α-cristobalite SiO2(101) with 4.9 single silanols per nm², surface O atom (bonded to Si, and to W of the adsorbate; 0.4 Å below the adsorbate-free surface's top heavy atom) beside the adsorbed product of the step O-H* + WCl5 → O-WCl4* + HCl, coverage 0.61 per nm² by PBEsol ΔSCF on r2SCAN+rVV10 geometries (remark: its lab check passed, but had no case like this; the product may have lower forms) -> BE(O 1s) relative to E$_{vac}$ of the surface prior to adsorption (single-line experimental calibration) 538.69 eV, O 1s CLS relative to the substrate component 0.75 eV